Within PBE+U, Fe<sub>2</sub>GeO<sub>5</sub> [I4<sub>1</sub>/amd] is found to have a lead of the best altermagnetic order over the best other of 1.3 meV per magnetic atom, a mean altermagnetic splitting of 0.090 eV and a largest altermagnetic splitting of 0.46 eV.
Within r2SCAN+U, TcMnO<sub>3</sub> [Pnma] is found to have a lead of the best altermagnetic order over the best other of 10.0 meV per magnetic atom, a mean altermagnetic splitting of 0.038 eV and a largest altermagnetic splitting of 0.25 eV.
OsKSbO<sub>6</sub> [Imma] was studied in r2SCAN meta-GGA, where its lead of the best altermagnetic order over the best other equals 3.4 meV per magnetic atom, its mean altermagnetic splitting equals 0.035 eV, its largest altermagnetic splitting equals 0.23 eV and its spin polarisation of a current along its best direction equals 65 %.
Within r2SCAN+rVV10, ordered Rb<sub>0.5</sub>Li<sub>0.5</sub>MnP [P4/nmm] is found to have a lead of the best altermagnetic order over the best other of 0.6 meV per magnetic atom, a mean altermagnetic splitting of 0.061 eV and a largest altermagnetic splitting of 0.26 eV.
Cu2Fe2TeS3 [No. 5] was studied in DFT (PBEsol), where its lead of the best altermagnetic order over the best other equals 78.8 meV per magnetic atom, its mean altermagnetic splitting equals 0.093 eV, its largest altermagnetic splitting equals 0.43 eV and its spin polarisation of a current along its best direction equals 9 %.
CrFeO<sub>3</sub> [R3c] was studied in PBE+U, where its lead of the best altermagnetic order over the best other equals 41.0 meV per magnetic atom, its mean altermagnetic splitting equals 0.031 eV and its largest altermagnetic splitting equals 0.21 eV.
CrCo<sub>2</sub>Br<sub>6</sub> [Pnnm] was studied in PBE+U, where its lead of the best altermagnetic order over the best other equals 7.0 meV per magnetic atom, its mean altermagnetic splitting equals 0.041 eV and its largest altermagnetic splitting equals 0.36 eV.
Within r2SCAN meta-GGA, TiMoF6 [P21/c] is found to have a lead of the best altermagnetic order over the best other of 0.0 meV per magnetic atom, a mean altermagnetic splitting of 0.013 eV and a largest altermagnetic splitting of 0.06 eV.